Computed values

crystal	system	theory	remark	Ea relative to separately adsorbed reactants [eV]
cyclo[C(C(CH)(CH3))CHCHC(CH3)CHCH](ads) + O(ads) → cyclo[C(C(CH)(CH3))CHCHC(CH2)CHCH](ads) + OH(ads) on Ru(10-11)	-	optB88-vdW//rev-vdW-DF2	the same calculation in rev-vdW-DF2 missed its lab check	1.29
*H2O + *Br → *HBr + *OH on Mo(321)	-	optB88-vdW//rev-vdW-DF2	the same calculation in rev-vdW-DF2 missed its lab check	1.12
SiCl* + H* → HCl* + Si* on an Si-terminated Mo3Si(110) slab	-	rev-vdW-DF2	this method missed its lab check; only an estimate, as no saddle converged	1.11
reaction TiCpNCl2* + H* → TiCpNCl* + HCl* on N/Ti-terminated TiN(100)	-	r²SCAN+rVV10//rev-vdW-DF2	the same calculation in rev-vdW-DF2 missed its lab check; a lower minimum lies just before the saddle; probably too high; only an estimate, as no saddle converged; a reactant or product has no intact minimum	2.30
*CH3C(O)CC(CH3)O + *O → *CH3C(O)CC(CH2)O + *OH on Ir(211)	-	rev-vdW-DF2	this method missed its lab check	1.48
step Ti(C2H5)Br3* + H* → TiBr3* + C2H6* on Al3Ti(110) with Al termination	-	RPBE//rev-vdW-DF2	-	0.57
the reaction AlH(CH3)2* + RuCl4* → AlH(CH3)2Cl* + RuCl3* on Al-terminated RuAl(100)	-	RPBE//rev-vdW-DF2	-	0.71
surface reaction NiCl(ads) + H(ads) → Ni(ads) + HCl(ads) on Ni/Si-terminated NiSi(111)	-	optB88-vdW//rev-vdW-DF2	the same calculation in rev-vdW-DF2 missed its lab check	2.21
H*-assisted removal of one ligand from Rh(acac)2* as Hacac* to leave Rh(acac)* on Rh(111)	Hacac: acetylacetone (enol), acac: acetylacetonate	r²SCAN+rVV10//rev-vdW-DF2	the same calculation in rev-vdW-DF2 missed its lab check; only an estimate, as no saddle converged; the slab's lower magnetic state isn't used	1.96
reaction tmeda* + O* → CH3N(CH3)CH2CHN(CH3)CH3* + OH* on Ni(111)	tmeda: tetramethylethylenediamine	optB88-vdW//rev-vdW-DF2	the same calculation in rev-vdW-DF2 missed its lab check	1.46
AlH3* + ScBr3* -> AlH3Br* + ScBr2* on Al/Sc-terminated Al3Sc (111)	-	rev-vdW-DF2	this method missed its lab check; the saddle is only one stage's, and another may be higher; DFT didn't follow the whole path; the top lies below the separated reactants or products	0.56
reaction H2O* + O* → 2 OH* on Ru/Si-terminated CsCl-type RuSi(110)	-	rev-vdW-DF2	this method missed its lab check	0.30
reaction Cu(hfac)(vtms)* + O* → Cu(CF3C(O)CC(CF3)O)(vtms)* + OH* on Cu(111)	hfac: hexafluoroacetylacetonate, vtms: vinyltrimethylsilane, SiC5H12	rev-vdW-DF2	this method missed its lab check	1.38
reaction Mo(N(CH3)2)3(NH)* + H* → Mo(N(CH3)2)2(NH)* + HN(CH3)2* on Mo/N-terminated β-Mo2N(001)	-	optB88-vdW//rev-vdW-DF2	the same calculation in rev-vdW-DF2 missed its lab check; the saddle is only one stage's, and another may be higher; DFT didn't follow the whole path	1.32
reaction Al(CH3CH(CH2)CH3)3Cl* + TiCl3* → Al(CH3CH(CH2)CH3)2Cl* + Ti(CH3CH(CH2)CH3)Cl3* on Al-terminated γ-TiAl(110)	-	rev-vdW-DF2	this method missed its lab check	0.59
Langmuir–Hinshelwood step WBr5* + BH2* → WBr4* + BH2Br* on W(110)	-	RPBE//rev-vdW-DF2	only an estimate, as no saddle converged	0.32
reaction Cu(dmap)* + H* → Cu* + Hdmap* on Al-terminated θ-CuAl2(001)	Hdmap: 1-dimethylamino-2-propanol, dmap: 1-dimethylamino-2-propoxide	RPBE//rev-vdW-DF2	the saddle is only one stage's, and another may be higher; DFT didn't follow the whole path	1.64
conversion of adsorbed Ti(CH3)Cl3 and adsorbed SiH3 into adsorbed Ti(CH3)Cl2 and adsorbed SiH3Cl on Si-terminated C54-TiSi2(111)	-	optB88-vdW//rev-vdW-DF2	the same calculation in rev-vdW-DF2 missed its lab check	1.18
reaction Ir(CH3)(CO)3* + H* → Ir(CO)3* + CH4* on the Al/Ir-terminated IrAl(110) surface	-	r²SCAN+rVV10//rev-vdW-DF2	the same calculation in rev-vdW-DF2 missed its lab check	1.12
reaction of Ni(tmeda)Cl2* with AlH3* to form Ni(tmeda)Cl* and AlH3Cl* on Al/Ni-terminated NiAl(110)	tmeda: tetramethylethylenediamine	optB88-vdW//rev-vdW-DF2	the same calculation in rev-vdW-DF2 missed its lab check; the saddle has no imaginary mode on a rigid slab; further bonds break past the saddle	0.10
step TaCl5* + H* → TaCl4* + HCl* on TaSi2(10-12) with Si termination	-	optB88-vdW//rev-vdW-DF2	the same calculation in rev-vdW-DF2 missed its lab check	1.58
reaction SiI* + H* → HI* + Si* on Si-terminated tetragonal MoSi2(112) precovered with 7.3 Si per nm²	simulation cell of 1.24 nm² in the surface plane	optB88-vdW//rev-vdW-DF2	the same calculation in rev-vdW-DF2 missed its lab check on clean surfaces' barriers; the surface itself rearranges; the layer rearranges into a lower form than its reference; an adsorbed state may be short-lived; the search may have missed a lower arrangement of the layer; only an estimate, as no saddle converged	2.53